Simulation summary

With r²SCAN on r²SCAN+rVV10 geometries, we obtain for a surface Ta atom (bonded to 10 Ta, and to O of the adsorbate; 0.1 Å above the adsorbate-free surface's top heavy atom; one of 4 alike) beside reacted O2 (split into 2 × O (on Ta)) on bare Ta(110) (coverage 0.81 per nm²) (remark: other products may be lower) a ground-state q_Bader(Ta) of 0.31 e, a final-state partial charge on Ta from Bader analysis, including the charge of the core hole of -0.35 e and a range (max − min) of Ta 4f7/2 shifts over like atoms in the initial-state approximation of 0.12 eV.